Compound; Case; Method; Thermodynamic threshold (T = 0 K) [eV]
CF₃CH₂⁺ (rearranged) + I + 2e⁻ channel in the electron ionization of gas-phase CF₃CH₂I; parent molecule: 1,1,1-trifluoro-2-iodoethane; PBE0-D3(BJ)//ωB97X-D3(BJ); 11.23